Simulation summary

DFT-r2SCAN predicts that thiospinel MgTi2S4 has a largest atomic magnetic moment of 0.80 Bohr magnetons, a net magnetization of 0.17 T and a spin polarization ratio at the Fermi energy (absolute value) of 100 %.